{"formula": "VK₂P₂S₇", "sg": "C2/m", "xc": "r2SCAN+rVV10", "average net Bader charge per K atom [e]": 0.85, "average net Bader charge per V atom [e]": 1.55, "average net Bader charge per P atom [e]": 1.51, "average net Bader charge per S atom [e]": -0.90}
{"formula": "Ru₃Y₄", "sg": "I-43m", "xc": "DFT (r2SCAN)", "V_zz(Y) [×10²¹ V/m²]": 5.90, "asymmetry parameter of the electric field gradient at Y": 0.00, "V_zz(Ru) [×10²¹ V/m²]": 8.93, "asymmetry parameter of the electric field gradient at Ru": 0.00, "abs(C_Q) for Ru [MHz]": 99.3, "highest pure quadrupole resonance frequency of ruthenium [MHz]": 29.8}
{"formula": "In₂RuNi", "sg": "P4/mmm", "xc": "hybrid DFT (HSE06)", "calculated energy gap [eV]": 0.00}
{"formula": "Dy₃SmLi₄S₈", "sg": "R-3m", "xc": "r2SCAN shifted to the HSE06 gap", "long-wavelength limit of the optical refractive index n_∞": 2.34, "ε_inf": 5.46, "RI at 589 nm": 2.46, "birefringence Δn at long wavelengths": 0.099, "birefringence at 589 nm": 0.121, "Abbe number": 14}
{"formula": "Zr3Te", "sg": "P21/m", "xc": "DFT (r2SCAN)", "reflectivity at 450 nm [%]": 50, "reflectivity at 550 nm [%]": 51, "reflectivity at 633 nm [%]": 53, "reflectivity at 650 nm [%]": 53}
{"formula": "C₆H₆N₂O₈U", "sg": "Pc", "xc": "hybrid DFT (HSE06)", "calculated minimum direct band gap [eV]": 4.03, "calculated E_gap with SO coupling [eV]": 3.85, "calculated spin-orbit-corrected direct band-gap energy [eV]": 3.85}
{"formula": "paralaurionite (lead hydroxide chloride)", "xc": "hybrid DFT (HSE06)", "calculated minimum direct band gap [eV]": 3.78, "calculated E_gap with SO coupling [eV]": 3.49, "calculated spin-orbit-corrected direct band-gap energy [eV]": 3.49}
{"formula": "SmSrLiS₃", "sg": "C2/m", "xc": "r2SCAN shifted to the HSE06 gap", "refractive index n in the crystallographic c direction at λ = 589 nm": 2.34, "RI (589 nm, ⊥ bc plane)": 2.39, "RI at 589 nm (along b)": 2.40}
{"formula": "Hf2Zr2C3", "sg": "C2/m", "xc": "DFT (r2SCAN)", "Bader volume averaged over Hf sites [Å³]": 13.8, "Bader volume averaged over Zr sites [Å³]": 15.3, "Bader volume averaged over C sites [Å³]": 14.7}
{"formula": "C₇H₄N₂O₂Se", "sg": "P2₁", "xc": "r2SCAN+rVV10", "B/G": 2.22, "P-wave velocity V_P [km/s]": 3.42, "shear wave velocity [km/s]": 1.81, "average sound speed v_avg [km/s]": 2.03, "Debye temperature T_D [K]": 267, "minimum lattice thermal conductivity κ_min [W/(m K)]": 0.77}
{"formula": "Zr₄HfSc₂", "sg": "R3m", "xc": "DFT (r2SCAN)", "B_0 [GPa]": 83}
{"formula": "BiSr₂Sb₂", "sg": "Immm", "xc": "r2SCAN+rVV10", "DOS(E_F) [per eV per atom]": 0.42}
{"formula": "La2Mg6Zn3", "sg": "P-62m", "xc": "DFT (r2SCAN)", "abs(C_Q) for Zn [MHz]": 5.41, "highest pure quadrupole resonance frequency of zinc [MHz]": 1.62}
{"formula": "V₂NpK₃Se₆", "sg": "C2/m", "xc": "hybrid DFT (HSE06)", "calculated energy gap [eV]": 0.13}
{"formula": "Rb2Sc2ZrTe6", "sg": "C2/m", "xc": "r2SCAN shifted to the HSE06 gap with spin–orbit coupling", "index of refraction at 589 nm for light polarized perpendicular to the ab-plane": 2.94, "RI at 589 nm (along b)": 3.47, "refractive index for 589 nm light polarised parallel to the a-axis": 3.50}
{"formula": "TlNaS₂O₇", "sg": "P-1", "xc": "DFT (r2SCAN)", "average net Bader charge per Na atom [e]": 0.91, "average net Bader charge per Tl atom [e]": 0.89, "average net Bader charge per S atom [e]": 3.98, "average net Bader charge per O atom [e]": -1.39}
{"formula": "CrNbHf", "sg": "Imma", "xc": "DFT (r2SCAN)", "average net Bader charge per Hf atom [e]": 1.10, "average net Bader charge per Nb atom [e]": -0.54, "average net Bader charge per Cr atom [e]": -0.56}
{"formula": "Ir₈W", "sg": "I4/mmm", "xc": "DFT (r2SCAN)", "Bader volume averaged over W sites [Å³]": 11.4, "Bader volume averaged over Ir sites [Å³]": 14.7}
{"formula": "SnMnTeO₆", "sg": "P-31c", "xc": "r2SCAN+U", "site-averaged Mn spin moment (incl. induced contributions) [Bohr magnetons]": 5}
{"formula": "Ga₄Pd₄La₃", "sg": "Immm", "xc": "DFT (r2SCAN)", "unscreened free-carrier plasma energy ħω_p [eV]": 3.59, "minimum unscreened ħω_p over polarizations [eV]": 3.27, "lowest-energy plasmon [eV]": 12.87, "Q_LSP (−ε′/ε″) at 633 nm": 0.14, "solar absorptance of an opaque sample [%]": 41, "visible light transmittance of a 10 nm film [%]": 25}
{"formula": "Ir₂La₄Se", "sg": "R-3m", "xc": "r2SCAN+rVV10", "number of electrons in occupied 4p states per Se atom": 4.6, "centre of gravity of the occupied Se 4p states with respect to the Fermi energy [eV]": -3.57}
{"formula": "Pt₄Pd₃V₂", "sg": "C2/m", "xc": "DFT (r2SCAN)", "elastic constant C11 [GPa]": 329, "elastic constant C12 [GPa]": 174, "elastic constant C13 [GPa]": 144, "elastic constant C22 [GPa]": 301, "elastic constant C23 [GPa]": 183, "elastic constant C33 [GPa]": 348}
{"formula": "CoLa₂Ge", "sg": "P2₁/m", "xc": "DFT (r2SCAN)", "average net Bader charge per La atom [e]": 1.23, "average net Bader charge per Co atom [e]": -0.96, "average net Bader charge per Ge atom [e]": -1.50}
{"formula": "In3PuS6", "sg": "P21/m", "xc": "DFT (r2SCAN)", "formation energy from the elements [eV per atom]": -1.08}
{"formula": "TcCa₃O₆", "sg": "R-3", "xc": "hybrid DFT (HSE06)", "calculated energy gap [eV]": 1.44}
{"formula": "ZnBa₂Si₂S₇", "sg": "C2/c", "xc": "r2SCAN+rVV10", "effective mass of electrons at an angle of 7° to [10−1] [mₑ]": 0.43, "electron effective mass m_e* along the b direction [mₑ]": 0.72, "effective mass of electrons at an angle of 7° to [101] [mₑ]": 0.83}
{"formula": "Ni₁₇Sr₂", "sg": "R-3m", "xc": "DFT (r2SCAN)", "site-projected magnetic moment of Sr [Bohr magnetons]": -0.06}
{"formula": "Fe(CF₃SO₃)₂·6H₂O", "sg": "P-1", "xc": "r2SCAN+U+rVV10", "site-averaged Fe spin moment (incl. induced contributions) [Bohr magnetons]": 4}
{"formula": "CaFeSn2O6", "sg": "P42/nmc", "xc": "r2SCAN+U", "nearest-neighbour bond length d(Sn–O) [Å]": 2.04, "nearest-neighbour bond length d(Fe–O) [Å]": 2.05, "nearest-neighbour bond length d(Ca–O) [Å]": 2.35}
{"formula": "PdTlRbCl₄", "sg": "Pmmm", "xc": "r2SCAN with spin–orbit coupling", "valence-band spin-splitting energy [meV]": 0.00, "linear-in-k valence-band spin-splitting parameter [eV Å]": 0.00, "conduction-band spin splitting Δ_c [meV]": 0.00, "conduction band spin splitting parameter α_c [eV Å]": 0.00}
{"formula": "NiThSi₃", "sg": "Cmmm", "xc": "DFT (r2SCAN)", "calculated E_gap with SO coupling [eV]": 0.00}
{"formula": "Au₂Ag₃Ca₄", "sg": "P-3m1", "xc": "DFT (r2SCAN)", "abs. cross section per particle volume (small sphere in water, 400–700 nm) [μm²/μm³]": 38, "abs. cross section per particle volume (small sphere in water, 700–1350 nm) [μm²/μm³]": 4.7}